DFT results

Within r2SCAN+rVV10 with HSE06 band edges, a vacant Se site in Mg1 Se2 Zn1 (space group Pmc2_1) (2a (0, 0.17, 0.38)) is found to have a (2+/0) thermodynamic transition level above the valence band edge of 1.65 eV, a (2+/0) thermodynamic transition level below the conduction band edge of 1.35 eV, a (0/-) thermodynamic transition level above the valence band edge of 2.77 eV and a (0/-) thermodynamic transition level below the conduction band edge of 0.23 eV. Within r2SCAN+rVV10 with HSE06 band edges, a N-for-Te substitution in Bi1 Si1 Te3 (space group P-31m) (growth conditions giving the lowest defect formation energy) is found to have a midgap formation energy of 3.13 eV. Within r2SCAN with HSE06 band edges, a Ti-on-Li antisite defect in Cs3 Li1 O16 Ti7 (space group P1) (growth conditions giving the lowest defect formation energy) (remark: further charges may be stable) is found to have a midgap formation energy of -5.19 eV. Within r²SCAN, migration of the Zn interstitial in 4H-SiC (2+ charge state) is found to have a migration energy for two-dimensional diffusion in the (0 0 1) plane of 1.33 eV and an upper bound on the 3D migration barrier of 1.84 eV. Within r²SCAN, the Na1 S2 Yb1(10-14) surface (space group R-3m) (outermost layer S, subsurface NaYb) is found to have a site-projected magnetic moment of the outermost Yb atoms of 0.73 μB. Within r²SCAN, the S–Ta exchange defect in S1 Ta2 (space group Pbcm) (charge: 0) (remark: ends as another defect, in which an exchanged atom lies far from the site that it was given) is found to have a formation energy of a close antisite pair of 3.09 eV. Within HSE06, N on Se's site in Ba2BiInSe5 (space group Cmc21) (site 4a at 0 0.04 0.63) (remark: further charges may be stable) is found to have a (0/-) thermodynamic transition level above the valence band edge of 0.38 eV and a (0/-) thermodynamic transition level below the conduction band edge of 1.40 eV. the Ag2 Cr2 Ge1 S6(001) surface (space group C2/m) (outermost layer a half-occupied layer of Ag, subsurface 3 S) was studied in r²SCAN, where its calculated E_g(surface) equals 1.47 eV. A Ta-for-Mo substitution in molybdite (MoO3) was studied in r2SCAN+rVV10 with HSE06 band edges (remark: further charges may be stable), where its (2+/0) thermodynamic transition level above the valence band edge equals 1.16 eV, its (2+/0) thermodynamic transition level below the conduction band edge equals 2.11 eV, its (0/-) thermodynamic transition level above the valence band edge equals 1.40 eV and its (0/-) thermodynamic transition level below the conduction band edge equals 1.87 eV. Within r2SCAN+rVV10 with HSE06 band edges, a Ca-for-Rb substitution in rock-salt RbH (at the chemical potentials of the host's decomposition phases) is found to have a midgap formation energy of -0.26 eV. Within r2SCAN+rVV10, the 1T-NbSe2(0001) surface (outermost layer Se, subsurface Nb) is found to have a cleavage energy E_cl of 26.7 meV Å⁻² and a directionally averaged tensile surface stress of 0.0 N/m. A Cd self-interstitial in Cd1 Te2 Zn1 (space group Cm) was studied in HSE06, where its (2+/+) thermodynamic transition level above the valence band edge equals 0.84 eV, its (2+/+) thermodynamic transition level below the conduction band edge equals 1.00 eV, its (+/0) thermodynamic transition level above the valence band edge equals 1.11 eV and its (+/0) thermodynamic transition level below the conduction band edge equals 0.73 eV. The (0001) surface of Cs3NaMo2O8 (space group P-3m1) (ending in half a plane of Na over Cs) was studied in r²SCAN, where its surface energy γ equals 0.3 J m⁻². Within r²SCAN, the Ca1 O11 Ti5(100) surface (space group Pnma) (outermost layer 2 O, subsurface 2 Ti and 3 O) is found to have a filled surface-state level above E_v of 0.13 eV and a directionally averaged tensile surface stress of 1.1 N/m. A N-for-Se substitution in Bi4 S3 Se3 (space group Pmc2_1) (Wyckoff position 2a at (0, 0.05, 0.71), chemical potentials most favourable to the defect) was studied in r2SCAN+rVV10 with HSE06 band edges (remark: further charges may be stable), where its midgap formation energy equals 2.86 eV. The Mg-vacancy pair (Mg_Sc–Vac_Sc) in cubic Sc2O3 (space group Ia-3) was studied in HSE06 (remark: Mg_Sc–v_Sc(+1) can rearrange into a lower defect; the host may rearrange around Mg_Sc–v_Sc(+1)), where its (+/0) thermodynamic transition level above the valence band edge equals 0.84 eV and its (+/0) thermodynamic transition level below the conduction band edge equals 4.85 eV. Within r²SCAN, the Ce1 Co1 Ga1(001) surface (space group C2/m) (outermost layer Ce, subsurface CoGa) is found to have a directionally averaged tensile surface stress of 1.9 N/m. A Tb-for-Ho substitution in fergusonite HoTaO4 (space group C2/c) (growth conditions giving the lowest defect formation energy) was studied in r2SCAN with HSE06 band edges, where its formation energy (charge 0, Fermi level at VBM) equals -0.03 eV. Within HSE06, a N-for-S substitution in Mg1 S3 Zn2 (space group Imm2) (2b position, fractional coordinates 0, 0.5, 0.23) is found to have a (3+/2+) thermodynamic transition level above the valence band edge of 0.05 eV, a (3+/2+) thermodynamic transition level below the conduction band edge of 3.65 eV, a (0/-) thermodynamic transition level above the valence band edge of 0.64 eV and a (0/-) thermodynamic transition level below the conduction band edge of 3.05 eV. O vacancy in LiTa3O8 (space group C2/c) (site 8f at 0.15 0.05 0.06) was studied in DD-RSH-CAM (remark: further charges may be stable), where its photoluminescence linewidth at room temperature for recombination of a valence-band hole with the defect in charge state +1 equals 0.80 eV. MgSnGe2Cl8 (space group P-1) was studied in r2SCAN+rVV10, where its exfoliation energy (E_exf) equals 16.8 meV Å⁻², its exfoliation energy equals 67 meV/atom and its exfoliation energy of the unrelaxed monolayer equals 23.5 meV Å⁻². Within r2SCAN+rVV10 with HSE06 band edges, a Li-for-Sr substitution in Bi1 I5 Sr4 (space group C2/m) (Wyckoff 4i, at 0.5 0 0.76 in direct coordinates) (remark: further charges may be stable) is found to have a (0/-) thermodynamic transition level above the valence band edge of 0.56 eV and a (0/-) thermodynamic transition level below the conduction band edge of 1.42 eV. The (001) surface of NH4NaSO4·2H2O (space group P212121) (ending in H over H and 2 O, from the bulk band edges) was studied in r2SCAN+rVV10, where its conduction band minimum below the vacuum level equals 1.4 eV. the La5 Nb2 O12(11-2) surface (space group C2/m) (outermost layer O, subsurface NbO4) was studied in r²SCAN, where its directionally averaged tensile surface stress equals 0.8 N/m. Ni migration by the interstitial mechanism in ZnS (space group F-43m) (zinc-blende, charge 0) was studied in HSE06, where its three-dimensional migration energy equals 0.72 eV. Within r2SCAN with HSE06 band edges, an Al-for-Mg substitution in olivine Mg2SiO4 (4c position, (x, y, z) = (0.22, 0.25, 0.49), growth chemical potentials minimizing the defect's E_form) is found to have a midgap formation energy of -0.26 eV. Within r2SCAN+rVV10, the Hg4 S3 Te1(010) surface (space group Pmn2_1) (outermost layer Hg2S2, subsurface Hg) is found to have a surface energy γ of 0.3 J m⁻². Within r2SCAN+rVV10 with HSE06 band edges, Al on Ge's site in PdGeS3 (space group C2/m) (in the growth that favours it most) is found to have a formation energy (charge 0, Fermi level at VBM) of 1.57 eV and a formation energy (charge -1, Fermi level at VBM) of 1.71 eV. YFeF6 (space group C2/m) was studied in r2SCAN+U+rVV10, where its ΔE_hull equals 133 meV/atom and its density ρ equals 4.12 g/cm3. the Al2 Cu2 Se1 Te3(001) surface (space group C2) (outermost layer Cu, subsurface Te, from the bulk band edges) was studied in r2SCAN+rVV10, where its conduction band minimum below the vacuum level equals 3.5 eV. A dilute Sn impurity in FeB-type ZrSi was studied in r²SCAN (remark: it replaces Si), where its dissolution energy at saturation equals 0.91 eV and its solute misfit volume equals 10.7 Å³ per solute atom. P on Si's site in orthorhombic ZnSiN2 (space group Pna21) was studied in DD-RSH-CAM, where its (+/0) thermodynamic transition level above the valence band edge equals 5.44 eV and its (+/0) thermodynamic transition level below the conduction band edge equals 0.05 eV.